Calculated properties

amorphous Si$_{4}$O$_{5}$N$_{2}$ network, reaction Si-O + HF → Si-F + H-O of one molecule with one Si-O bond, scissile bond 1.65 Å, one site picked for low product energy, Si reaction center bound to 2 O and 2 N, departing O bound to 2 Si at 91° from the scissile bond by r²SCAN+rVV10 (remark: a learned potential made the glass; the attacked bond doesn't fully break) => ΔE$_{ZPE}$ at the TS (vs. free gas + empty glass) 0.04 eV, zero-point contribution to the energy of reaction (referenced to the isolated molecule and pristine glass) 0.12 eV
CHCCH adsorbed on Si-terminated TaSi2(10-12) by optB88-vdW//rev-vdW-DF2 (remark: the same calculation in rev-vdW-DF2 missed its lab check; the surface itself rearranges) => energy of formation from CH$_{4}$(g) and H$_{2}$(g) 3.05 eV
monoclinic HfO$_{2}$ (No. 14), La$_{Hf}$ defect, total spin moment of 3 μB in the +2 charge state and 2 μB in the +1 charge state by HISS (remark: the same atoms are lower as another defect; the host itself traps this carrier about as well; this method missed its lab check) => (2+/+) CTL above the VBM 0.75 eV, (2+/+) CTL below the CBM 5.83 eV
Si_2O≡Si dangling bond near the Si(001)/SiO$_{2}$ interface, 1.2 Å into the Si from interface 1, total charge 0, reaction: Si• + NH3 → Si-NH2 + H by r²SCAN+rVV10 (remark: one path at one site in one model; the released atom ends up bonded, not free; an end point may not be fully relaxed; the path dips below its end; not checked against measurements) => reaction energy -0.22 eV
an intermediate of the gas-phase ligand exchange Ni(tmeda)Cl2 + AlH3 → NiH(tmeda)Cl + AlH2Cl, triplet, with both the old and the new bonds; tmeda: tetramethylethylenediamine by ωB97X-D3(BJ) => Ni-Cl bond length (bond that breaks during the reaction) 2.51 Å, Mayer bond order of the Ni–Cl bond broken in the reaction 0.35, Al-H bond length (bond that breaks during the reaction) 1.69 Å, Mayer bond order of the Al–H bond broken in the reaction 0.53, distance between the Ni and H atoms that become bonded in the reaction 1.69 Å, Mayer bond order of the new Ni–H bond made by the reaction 0.43
ZnO (P63mc) at a doping level of 1.2×10²¹ cm⁻³ (2.78% substitution of Zn by Mo), non-SOC calculation, ordered array of charge-neutral dopants, undoped r2SCAN cell parameters, dopant point group 3m by LAK on r²SCAN geometries (remark: not checked against measurements) => molybdenum character of the conduction band edge 1.7 %, conduction-band-edge spin splitting ΔE$_{c}$ (minority − majority) 0.029 eV
gas-phase reaction SnCl3I → SnCl3 + I by a collision-limit estimate on ωB97M-V//PBE0-D3(BJ) (remark: not checked against measurements) => log10(k∞,max/s⁻¹) at 200 °C -8.0, log10(k∞,max/s⁻¹) at 300 °C -3.7, log10(k∞,max/s⁻¹) at 400 °C -0.6
hydroxylated wz-ZnO(0001) (5.6 μ-OH nm⁻²), O atom (in C2H5O3Zn; bonded to O and Zn) of the adsorbed product of the step O-ZnEt* + O3 → O-Zn(OOOEt)* (earlier: ZnEt2 binds at O-H and loses Et as C2H6), adsorbate coverage of 0.92 per nm² by r²SCAN ΔSCF on r²SCAN+rVV10 geometries (remark: not checked against measurements; the slab has an unscreened polarization field; the product may have lower forms) => O 1s CLS vs. O-bonded O in gas-phase O$_{3}$ -6.70 eV, initial-state part of the O 1s XPS chemical shift relative to oxygen bonded to one neighboring oxygen in O$_{3}$ vapor -4.39 eV, final-state contribution to the O 1s core-level shift relative to O bonded to O in gas-phase O$_{3}$ -2.31 eV
cubic In$_{2}$O$_{3}$, N$_{O}$ defect, charge 0, spin 1/2, about C1 symmetry, nucleus: O with 4 In at 2.17 to 2.21 Å, 2.84 Å from the atom with the most spin by PBEsol on HSE06 geometries => Fermi contact hyperfine coupling a$_{iso}$ of ¹⁷O -6.94 MHz, uniaxial hyperfine constant b of the oxygen-17 nucleus (A∥ = a + 2b) -9.45 MHz, ¹⁷O nuclear quadrupole coupling e²Qq/h 0.58 MHz, N↑ − N↓ in the atom's Voronoi cell 0.057 electrons
gas-phase silylation reaction SiH(CH$_{3}$)$_{3}$ + Si$_{2}$H$_{6}$ → CH$_{3}$SiH(CH$_{3}$)SiH$_{3}$ + SiH$_{3}$CH$_{3}$ by ωB97X-D3(BJ) => first reactant's reacting Si–C bond length 1.87 Å, Mayer bond order (MBO) of the reactive Si–C bond in the first reactant 1.11, Si Hirshfeld charge (first reactant) 0.36 e, Si-Si bond length (reacting bond, second reactant) 2.33 Å, Mayer bond index of the reacting Si–Si bond of the second reactant 0.95, Hirshfeld charge of the reacting Si atom in the second reactant 0.2 e
4H-CSi (No. 186), Fe$_{Si}$ defect, 4H polytype, Si(h) site, q = 0, defect concentration 1×10²⁰ cm⁻³ by PBEsol (partly with r²SCAN force constants) + T-matrix and Boltzmann transport (remark: the same calculation in r2SCAN missed its lab check; from a small supercell, whose images affect the defect strongly) => average rate of phonon scattering by defects at 2 THz from bond-stiffness changes alone 0.054 ns⁻¹, average rate of phonon scattering by defects at 3 THz from bond-stiffness changes alone 0.28 ns⁻¹, average rate of phonon scattering by defects at 4 THz from bond-stiffness changes alone 0.93 ns⁻¹, average rate of phonon scattering by defects at 6 THz from bond-stiffness changes alone 5.3 ns⁻¹, average rate of phonon scattering by defects at 8 THz from bond-stiffness changes alone 35 ns⁻¹, average rate of phonon scattering by defects at 12 THz from bond-stiffness changes alone 44 ns⁻¹
HfSe$_{2}$ monolayer on a polar CuInP$_{2}$Se$_{6}$ monolayer, √3×√3 on 1×1 cells, rotated by 30°, the polar layer strained to fit, as the polar layer's dipole switches from away from HfSe2 to toward it by r²SCAN+rVV10 (remark: not checked against measurements) => area-normalised change in total energy -0.94 meV/Å², change in electrostatic potential discontinuity (vacuum above the slab minus vacuum below it) 0.710 V, VBO change (HfSe$_{2}$ edge minus polar-layer edge) -0.336 eV, change in the conduction band discontinuity ΔE$_{c}$ (HfSe$_{2}$ minus polar layer) -0.358 eV, change in the site-averaged electrostatic potential difference (HfSe$_{2}$ minus polar layer) 0.343 V
otherwise H-covered Si(001)-2×1, with its top two layers of Ge, reaction Cl* + H* → HCl(g) (recombinative desorption; both atoms leave one Ge atom) with both atoms from the first of two neighbouring top atoms that aren't dimerised (GeH-Cl and GeH-H), in-plane supercell area 2.36 nm² by RPBE//r²SCAN+rVV10 (remark: not checked against measurements) => net reaction energy to the desorbed, separated products 0.73 eV, reaction energy with products still adsorbed 0.69 eV, desorption energy of the gaseous product 0.04 eV
amorphous mixed oxide of indium, gallium and zinc in the atomic proportions 3:1:1, O atom (bonded to 1 In, 1 Ga and 2 Zn at 1.92 to 2.17 Å), quenched structure 2, no defects by r2SCAN (remark: such values missed their lab check; a learned potential made the glass) => C_Q(¹⁷O) -2.32 MHz, electric field gradient asymmetry parameter 0.79
(131) twin boundary in C54 TiSi$_{2}$ decorated with N interstitials, 1.37 solute atoms nm⁻², cell setting with a shortest and c longest by r2SCAN => nearest-neighbor N-Si distance (shortest) 1.81 Å, nearest-neighbor N-Ti distance (shortest) 2.04 Å, q$_{Bader}$(N solute) -2.32 e, normal expansion relative to the clean grain boundary 0.07 Å
(Sc, F) co-substituted perovskite SrTiO$_{3}$ (1 Sc on Ti sites and 1 F on O sites per 8 formula units), lowest-energy config. found, stress = 0, SG Cm by r²SCAN+rVV10 (remark: not checked against measurements) => ⟨Sr–X⟩ bond length 2.728 Å, shortest Sr bond length 2.495 Å, Sr effective coordination number 10.9, maximum atomic displacement of Sr relative to its ideal position 0.14 Å, ⟨Ti–X⟩ bond length 1.948 Å, shortest Ti bond length 1.791 Å